Simulation summary

With r2SCAN+rVV10, we obtain for Cs$_2$TlMg$_2$Br$_7$ (I4/mmm, No. 139) a hole effective mass in the ab plane of 2.7 mₑ.

Calculations on K3Ag2CeCl9 (P-3m1) with r2SCAN+rVV10 yield a hole effective mass in the ab plane of 4.8 mₑ and a c-axis hole effective mass of 7.5 mₑ.

Calculations on K$_3$La$_3$TiS$_8$ (R$\bar{3}$m, No. 166) with r2SCAN+rVV10 shifted to the HSE06 gap yield an ordinary refractive index at 589 nm of 2.60 and a n$_c$(589 nm) of 2.27.

Calculations on Rb$_2$BiPuS$_4$ (P2/m, No. 10) with r2SCAN+rVV10 yield a theoretical energy gap of 1.07 eV.

With r²SCAN, we obtain for Ca$_2$Rh$_3$O$_8$ (C2/m, No. 12) a b-axis hole effective mass of 2.6 mₑ, a m$_h$* (9° from a) of 5.8 mₑ and a valence-band hole effective mass at an angle of 9° to the reciprocal axis c* of 6.1 mₑ.

Calculations on Ba$_2$PtZn$_6$Al (R$\bar{3}$m, No. 166) with r²SCAN yield an Al 3p electron count per atom (filled states) of 3.6 and an Al 3p-band center vs. E$_F$ (occupied states) of -2.62 eV.

Calculations on recoil-free γ-ray resonance absorption by neptunium-237 in NpPuN$_3$ (C2/m, No. 12) with r²SCAN yield a δ$_{IS}$ (Np, rel. to NpAl$_2$) of -34 mm/s.

With HSE06, we obtain for Os$_2$NBr$_8$ (C2/m, No. 12) a theoretical E$_g$ (direct) of 0.86 eV.

Calculations on Mg$_2$MnHfO$_6$ (R3, No. 146) with r2SCAN+U yield an average net Bader charge per Mg atom of 1.76 e, an average net Bader charge per Mn atom of 2.04 e, an average net Bader charge per Hf atom of 2.68 e and an average net Bader charge per O atom of -1.37 e.

Calculations on Mg$_2$PdIn (P4/mmm, No. 123) with r²SCAN yield an electronic DOS at the Fermi energy of 0.25 per eV per atom.

Calculations on RaAm(PO$_4$)$_2$ (C2/c, No. 15) with r²SCAN yield a volume per atom of 13.3 Å^3/atom.

With r²SCAN, we obtain for BaCuZn$_2$ (Cmcm, No. 63) a volume per atom of 22.7 Å^3/atom.

Calculations on AlCl3 (C2/m) with r2SCAN+rVV10 yield a zz component of the Al electric-field-gradient tensor in its principal axis system of 0.061 ×10²¹ V/m², an Al quadrupolar asymmetry parameter η$_Q$ of 0.02, an absolute value of the nuclear quadrupole coupling constant of aluminum of 0.216 MHz and a highest nuclear quadrupole resonance frequency of aluminum of 0.065 MHz.

With r²SCAN, we obtain for KEuP$_3$O$_9$ (P$\bar{6}$c2, No. 188) a K 3p electron count per atom (filled states) of 6.0, an occupied K 3p band centre relative to the VBM of -15.98 eV, a Eu 5d electron count per atom (filled states) of 0.7, an occupied Eu 5d band centre relative to the VBM of -8.24 eV, a Eu 4f electron count per atom (filled states) of 7.0 and an occupied Eu 4f band centre relative to the VBM of -0.07 eV.

Calculations on La$_4$GeSb$_2$Se (P2/m, No. 10) with r2SCAN+rVV10 yield an average Bader volume per La atom of 24.2 Å3, an average Bader volume per Ge atom of 38.0 Å3, an average Bader volume per Sb atom of 43.3 Å3 and an average Bader volume per Se atom of 35.5 Å3.

Calculations on beta-LaS$_2$ with r²SCAN yield a hole mass along the a-axis of 0.42 mₑ, a c-axis hole effective mass of 0.77 mₑ and a b-axis hole effective mass of 11 mₑ.

Calculations on NbRhGa2 (P4/mmm) with r²SCAN yield an interband contribution to ε$_2$ at 3 eV of 16 and an interband contribution to ε$_2$ at 5 eV of 8.7.

With HSE06, we obtain for NiCr$_2$PaO$_8$ (I$\bar{4}$m2, No. 119) a largest magnitude of the magnetisation integrated over one Ni-centred atomic sphere of 1.78 μB and a largest magnitude of the magnetisation integrated over one Cr-centred atomic sphere of 1.48 μB.

Calculations on BaMgGa (P$\bar{6}$2m, No. 189) with r²SCAN yield an electronic DOS at the Fermi energy of 0.42 per eV per atom.

With r²SCAN, we obtain for Ba2TiVS6 (P-3m1) a zz component of the Ba electric-field-gradient tensor in its principal axis system of 3.86 ×10²¹ V/m², a Ba quadrupolar asymmetry parameter η$_Q$ of 0.01, an absolute value of the nuclear quadrupole coupling constant of barium of 22.0 MHz, a highest nuclear quadrupole resonance frequency of barium of 11.0 MHz, a zz component of the Ti electric-field-gradient tensor in its principal axis system of -2.82 ×10²¹ V/m² and a Ti quadrupolar asymmetry parameter η$_Q$ of 0.00.

Calculations on C$_{13}$H$_7$F$_4$N (P2$_1$, No. 4) with r2SCAN+rVV10 yield a volume per atom of 10.0 Å^3/atom.

Calculations on recoil-free γ-ray resonance absorption by tin-119 in Zr$_3$Cu$_4$Sn$_4$ (I$\bar{4}$2m, No. 121) with r²SCAN yield an average isomer shift relative to CaSnO$_3$ or SnO$_2$ of 1.66 mm/s.

Calculations on K$_5$NaBr$_6$ (C2/m, No. 12) with HSE06 yield a theoretical E$_g$ (direct) of 5.59 eV, a theoretical fundamental gap including spin–orbit effects of 5.42 eV and a theoretical direct band gap with SOC of 5.42 eV.

With r2SCAN+rVV10 shifted to the HSE06 gap, we obtain for K$_3$Ce$_2$NpSe$_6$ (C2/m, No. 12) a refractive index at 589 nm normal to the ab plane of 2.16, a n$_a$(589 nm) of 2.45 and a b-axis refractive index at 589 nm of 2.45.